Simulation summary

La3GaBr3 (space group Pm-3m)
functional: r²SCAN+rVV10
ε_2 at 0.5 eV excluding the intraband (Drude) term: 15
ε_2 at 0.75 eV excluding the intraband (Drude) term: 14
ε_2 at 1 eV excluding the intraband (Drude) term: 12
ε_2 at 1.25 eV excluding the intraband (Drude) term: 16
ε_2 at 1.5 eV excluding the intraband (Drude) term: 12
ε_2 at 2 eV excluding the intraband (Drude) term: 7.4